Computed values

r2SCAN shifted to the HSE06 gap run on Rb₃Eu(BO₃)₂ in Pnnm finished: calculated onset energy in excess of the band gap Eg = 0.03 eV, lowest photon energy with direct absorption coefficient α_dir ≥ 10 μm⁻¹ = 2.73 eV, absorption coefficient at 589 nm from direct transitions = 0.00 per μm, ideal solar cell efficiency for a 0.5 μm thick absorber with direct absorption only = 10.8 %